First-principles data

Ba2ZnO2Cl2 (C2/m), Sb substituting for Zn, 1 in 6 | GGA-PBEsol | substitution energy E_sub: 2.42 eV
Sb4Se3Te3 (Cm), I substituting for Te (site 2 of 3), 1 in 9 | r2SCAN+D3(BJ) | substitution energy E_sub: 0.08 eV
PtSSe3Zr, Y_Zr in a sheet, 1 of 6 replaced | r²SCAN | substitution energy E_sub: 0.35 eV
CdO (R3m, #160), F_O (site 1 of 3), 1 of 12 replaced | HSE06 (remark: doubtful: it includes the strain energy of another functional's geometry) | substitution energy E_sub: -1.14 eV
Pb4S2SeTe (P-1), Bi substituting for Te, 1 in 4 | r2SCAN+SOC (remark: doubtful: it includes the strain energy of another functional's geometry) | substitution energy E_sub: 1.53 eV
LiMnSb (P4/nmm, #129), Sn_Sb, 1 of 8 replaced | HSE06 (remark: doubtful: it includes the strain energy of another functional's geometry) | substitution energy E_sub: 1.82 eV
Mn2Ti3Zr (P4/mmm, #123), Fe_Mn, 1 of 8 replaced | vdW-DF-cx (remark: doubtful: it includes the strain energy of another functional's geometry) | substitution energy E_sub: -0.37 eV
Al4Cu3La2Pt (P-4m2, #115), Cd_Al (site 2 of 3), 1 of 16 replaced | r2SCAN+SOC | substitution energy E_sub: 0.71 eV
Eu2MgSi2O7 (P-421m), Y substituting for Eu, 1 in 8 | r²SCAN | substitution energy E_sub: 1.40 eV
Ge3Mo2Si5V2 (Amm2, #38), Zr_V (next to 3 Ge and 7 Si), 1 of 6 replaced | LDA (remark: doubtful: it includes the strain energy of another functional's geometry) | substitution energy E_sub: 0.32 eV
GeLa2MoO8 (I-4, #82), Al_Ge, 1 of 5 replaced | GGA-PBEsol | substitution energy E_sub: -0.47 eV
PdPt2Zn4 (I4/mmm, #139), Li_Zn, 1 of 16 replaced | r²SCAN | substitution energy E_sub: -0.27 eV
AsBaGaRh2 (I4mm, #107), Bi_As, 1 of 5 replaced | GGA-PBEsol | substitution energy E_sub: 1.41 eV
Hf2N3V (P-3m1, #164), W_V, 1 of 4 replaced | PET-OMAD-S (machine-learned potential) | substitution energy E_sub: 2.11 eV
cation-ordered rock-salt Li3NbO4, vanadium substituting for niobium, 1 of 4 replaced | HSE06 (remark: doubtful: it includes the strain energy of another functional's geometry) | substitution energy E_sub: 1.43 eV
CaO3Sn (Pnma, #62), P_O (next to 2 Ca and 2 Sn), 1 of 24 replaced | GGA-PBEsol | substitution energy E_sub: 6.64 eV